DFT results

At the r2SCAN level, ordered Mg2.5Zn0.5Ag2 [#123] shows an EFG tensor eigenvalue Vzz for Zn of -0.69 ×10²¹ V/m², an EFG asymmetry parameter η at the Zn site of 0.00, a magnitude of the Zn quadrupole coupling constant of 2.04 MHz and a highest pure quadrupole resonance frequency of zinc of 0.613 MHz. According to r2SCAN, Ru5NbTa6 [#71] has an EFG tensor eigenvalue Vzz for Nb of 0.82 ×10²¹ V/m², an EFG asymmetry parameter η at the Nb site of 0.22, a magnitude of the Nb quadrupole coupling constant of 6.36 MHz and a highest pure quadrupole resonance frequency of niobium of 1.06 MHz. According to r2SCAN+rVV10, UTl8Se6 [#148] has an EFG tensor eigenvalue Vzz for Se of 6.95 ×10²¹ V/m² and an EFG asymmetry parameter η at the Se site of 0.92. At the r2SCAN level, SrMgZrPt2 [I-4m2] shows an EFG tensor eigenvalue Vzz for Sr of 4.52 ×10²¹ V/m², an EFG asymmetry parameter η at the Sr site of 0.00, a magnitude of the Sr quadrupole coupling constant of 33.3 MHz, a highest pure quadrupole resonance frequency of strontium of 5.55 MHz, an EFG tensor eigenvalue Vzz for Mg of 0.97 ×10²¹ V/m² and an EFG asymmetry parameter η at the Mg site of 0.00. According to r2SCAN, NiIrZn [C2/m] has an EFG tensor eigenvalue Vzz for Zn of -4.75 ×10²¹ V/m², an EFG asymmetry parameter η at the Zn site of 0.10, a magnitude of the Zn quadrupole coupling constant of 14.0 MHz and a highest pure quadrupole resonance frequency of zinc of 4.19 MHz. At the r2SCAN+rVV10 level, ZnInAlTeSe3 [P1] shows an EFG tensor eigenvalue Vzz for Zn of 0.89 ×10²¹ V/m², an EFG asymmetry parameter η at the Zn site of 0.60, a magnitude of the Zn quadrupole coupling constant of 2.61 MHz, a highest pure quadrupole resonance frequency of zinc of 0.739 MHz, an EFG tensor eigenvalue Vzz for In of -1.53 ×10²¹ V/m² and an EFG asymmetry parameter η at the In site of 0.96. According to r2SCAN, PtPdCa3 [#14] has an EFG tensor eigenvalue Vzz for Pd of -6.26 ×10²¹ V/m², an EFG asymmetry parameter η at the Pd site of 0.34, a magnitude of the Pd quadrupole coupling constant of 99.9 MHz and a highest pure quadrupole resonance frequency of palladium of 29.3 MHz. According to r2SCAN, Sc6P2O [P21/c] has an EFG tensor eigenvalue Vzz for P of -2.54 ×10²¹ V/m², an EFG asymmetry parameter η at the P site of 0.27, an EFG tensor eigenvalue Vzz for O of -1.32 ×10²¹ V/m², an EFG asymmetry parameter η at the O site of 0.85, a magnitude of the O quadrupole coupling constant of 0.818 MHz and a highest pure quadrupole resonance frequency of oxygen of 0.222 MHz.